First-principles data

HSE predicts that Ca on Y's site next to N on O's site in cubic Y2O3 [Ia-3] (charge +1, spin 1/2, on the Y site with 6 O at a mean 2.28 Å, about C1 symmetry, nucleus: Y with 5 O at 2.21 to 2.33 Å and 1 N at 2.61 Å, 2.61 Å from the atom with the most spin) (remark: the isotropic part lacks core polarization) has a ⁸⁹Y hyperfine A-tensor eigenvalue of smallest magnitude of -6.56 MHz, an intermediate-magnitude principal component of A(⁸⁹Y) of -6.68 MHz and a largest-magnitude principal value of the ⁸⁹Y hyperfine tensor of -13.0 MHz.